DFT-LDA gives antimony(III) selenide in #62 (+2% [010] uniaxial strain) a hole mass (harmonic mean over directions) of 0.359 m_e.